Calculated properties

Crystal & Space group & Method & Alloy formation energy referenced to the P6/mmm phases of zirconium and hafnium [meV per atom] \\
\hline
ordered Hf₀.₅Zr₀.₅ & P3̄m1 & PET-OMAD-S (machine-learned potential) & -2.241 \\